Calculated properties

gas-phase reaction SbH3 + HF → SbH2F + H2 / PBE0-D3(BJ) (remark: not checked against measurements) / reaction enthalpy at 298 K: -7.8 kJ/mol / reaction entropy at 298 K and 1 bar: -9 J/(mol K)
gas-phase reaction AlH2(EtCp) → AlH2 + EtCp / r2SCAN+rVV10//PBE0-D3(BJ) (remark: not checked against measurements) / reaction enthalpy at 298 K: 320.6 kJ/mol
gas-phase reaction Al(N(CH3)2)2(iPr-amd) → Al(N(CH3)2)(iPr-amd) + N(CH3)2, iPr-amd: N,N'-diisopropylacetamidinate / ωB97M-V//PBE0-D3(BJ) (remark: not checked against measurements) / reaction enthalpy at 298 K: 409.9 kJ/mol
gas-phase conversion of Zn(C2H5)2 to Zn(C2H5)(SiH3) via silylation by Si2H6 with release of SiH3CH2CH3 / r2SCAN-D4//ωB97X-D3(BJ) (remark: not checked against measurements) / reaction enthalpy at 298 K: -40.5 kJ/mol